DFT results

| compound | space group | system | method | density of states within about 0.4 eV of the Fermi level [states/eV per atom] |
|---|---|---|---|---|
| Sc-Ti compound ScTi<sub>3</sub> | #194 | Hf<sub>Sc</sub> center, 1 in 6 | WC | 1.259 |
| Ti-Nb-W-Al compound TiNb<sub>2</sub>WAl<sub>12</sub> | #35 | neutral H<sub>i</sub> center, 48-atom cell | PBEsol | 0.231 |